Simulation summary

Within r²SCAN + spin-orbit coupling, Mn₂IrGa intermetallic (P4/mmm) is found to have a magneto-crystalline anisotropy energy density K_MCA of -3.98 MJ/m³ and a magnetocrystalline anisotropy energy of -0.70 meV per magnetic atom.
Within r²SCAN + spin-orbit coupling, V₂RhPt₈ intermetallic (C2/m) is found to have a magneto-crystalline anisotropy energy density K_MCA of 3.41 MJ/m³ and a magnetocrystalline anisotropy energy of 1.7 meV per magnetic atom.
Within r²SCAN + spin-orbit coupling, vanadium diphosphide (I4/mcm) is found to have a magneto-crystalline anisotropy energy density K_MCA of 0.018 MJ/m³ and a magnetocrystalline anisotropy energy of 0.0047 meV per magnetic atom.
Within r²SCAN + spin-orbit coupling, V₂Ni₉Cu intermetallic (P4/mmm) is found to have a magneto-crystalline anisotropy energy density K_MCA of -0.096 MJ/m³ and a magnetocrystalline anisotropy energy of -0.077 meV per magnetic atom.
Within r²SCAN + spin-orbit coupling, Fe₄Pd₃Pt intermetallic (Pmma) is found to have a magneto-crystalline anisotropy energy density K_MCA of 0.11 MJ/m³, a magnetocrystalline anisotropy energy of 0.018 meV per magnetic atom, an anisotropy field of 0.18 T, a magnetic hardness parameter κ of 0.25 and an upper limit of the energy product of 186 kJ/m³.
KGeVTe₃ (P2₁/m) was studied in r²SCAN + spin-orbit coupling, where its magneto-crystalline anisotropy energy density K_MCA equals 0.021 MJ/m³ and its magnetocrystalline anisotropy energy equals 0.024 meV per magnetic atom.
TiCo₄Al₃ intermetallic (I4/mmm) was studied in r²SCAN + spin-orbit coupling, where its magneto-crystalline anisotropy energy density K_MCA equals -0.28 MJ/m³ and its magnetocrystalline anisotropy energy equals -0.042 meV per magnetic atom.
Ta₆WFe intermetallic (I4/mmm) was studied in r²SCAN + spin-orbit coupling, where its magneto-crystalline anisotropy energy density K_MCA equals 0.051 MJ/m³ and its magnetocrystalline anisotropy energy equals 0.043 meV per magnetic atom.
Within r²SCAN + spin-orbit coupling, MnCu5Zn6 (Immm) is found to have a magneto-crystalline anisotropy energy density K_MCA of 0.020 MJ/m³, a magnetocrystalline anisotropy energy of 0.019 meV per magnetic atom, an anisotropy field of 0.17 T and a magnetic hardness parameter κ of 0.54.
Ti₈CoNi₃ intermetallic (P4/mmm) was studied in r²SCAN + spin-orbit coupling, where its magneto-crystalline anisotropy energy density K_MCA equals -0.025 MJ/m³ and its magnetocrystalline anisotropy energy equals -0.027 meV per magnetic atom.
Within r²SCAN + spin-orbit coupling, MnCo₃ intermetallic (I4/mmm) is found to have a magneto-crystalline anisotropy energy density K_MCA of -1.45 MJ/m³ and a magnetocrystalline anisotropy energy of -0.11 meV per magnetic atom.
Within r²SCAN + spin-orbit coupling, MoMnNi₆ intermetallic (P4/mmm) is found to have a magneto-crystalline anisotropy energy density K_MCA of -0.39 MJ/m³ and a magnetocrystalline anisotropy energy of -0.11 meV per magnetic atom.
Within r²SCAN + spin-orbit coupling, Mo₅CoRh₆ intermetallic (Immm) is found to have a magneto-crystalline anisotropy energy density K_MCA of 0.14 MJ/m³ and a magnetocrystalline anisotropy energy of 0.15 meV per magnetic atom.
NbNi₁₂Ga₃ intermetallic (P4/mmm) was studied in r²SCAN + spin-orbit coupling, where its magneto-crystalline anisotropy energy density K_MCA equals 0.13 MJ/m³ and its magnetocrystalline anisotropy energy equals 0.030 meV per magnetic atom.
WNi6Rh (I4/mmm) was studied in r²SCAN + spin-orbit coupling, where its magneto-crystalline anisotropy energy density K_MCA equals -0.42 MJ/m³ and its magnetocrystalline anisotropy energy equals -0.12 meV per magnetic atom.
Within r²SCAN + spin-orbit coupling, BaMo(PO₄)₂ (P3̄) is found to have a magneto-crystalline anisotropy energy density K_MCA of -2.50 MJ/m³ and a magnetocrystalline anisotropy energy of -2.6 meV per magnetic atom.
Ni₅Ga intermetallic (Cmmm) was studied in r²SCAN + spin-orbit coupling, where its magneto-crystalline anisotropy energy density K_MCA equals 0.084 MJ/m³, its magnetocrystalline anisotropy energy equals 0.0068 meV per magnetic atom, its anisotropy field equals 0.51 T, its magnetic hardness parameter κ equals 0.78 and its upper limit of the energy product equals 34 kJ/m³.
AgCrMo₂O₈ (silver chromium molybdenum oxide) (P3̄m1) was studied in r²SCAN + spin-orbit coupling, where its magneto-crystalline anisotropy energy density K_MCA equals 0.11 MJ/m³ and its magnetocrystalline anisotropy energy equals 0.12 meV per magnetic atom.
Within r²SCAN + spin-orbit coupling, YCoP (yttrium cobalt phosphide) (I4₁md) is found to have a magneto-crystalline anisotropy energy density K_MCA of -0.55 MJ/m³ and a magnetocrystalline anisotropy energy of -0.17 meV per magnetic atom.
Within r²SCAN + spin-orbit coupling, Fe₂Ni₉Rh intermetallic (P4/mmm) is found to have a magneto-crystalline anisotropy energy density K_MCA of -1.67 MJ/m³ and a magnetocrystalline anisotropy energy of -0.13 meV per magnetic atom.
Fe(SeO₃)₂ (P2₁/c) was studied in r²SCAN + spin-orbit coupling, where its magneto-crystalline anisotropy energy density K_MCA equals 0.71 MJ/m³, its magnetocrystalline anisotropy energy equals 0.59 meV per magnetic atom, its anisotropy field equals 5.1 T, its magnetic hardness parameter κ equals 2.70 and its upper limit of the energy product equals 24 kJ/m³.
Within r²SCAN + spin-orbit coupling, NbWMn₄ intermetallic (F4̄3m) is found to have a magneto-crystalline anisotropy energy density K_MCA of 9.13 MJ/m³ and a magnetocrystalline anisotropy energy of 1.2 meV per magnetic atom.
LaCo₂Sb₂ (lanthanum cobalt antimonide) (P4/nmm) was studied in r²SCAN + spin-orbit coupling, where its magneto-crystalline anisotropy energy density K_MCA equals -0.13 MJ/m³ and its magnetocrystalline anisotropy energy equals -0.078 meV per magnetic atom.
Within r²SCAN + spin-orbit coupling, Ti₂Fe₄GaAl intermetallic (P4/mmm) is found to have a magneto-crystalline anisotropy energy density K_MCA of 0.12 MJ/m³, a magnetocrystalline anisotropy energy of 0.037 meV per magnetic atom, an anisotropy field of 1.1 T, a magnetic hardness parameter κ of 1.47 and an upper limit of the energy product of 14 kJ/m³.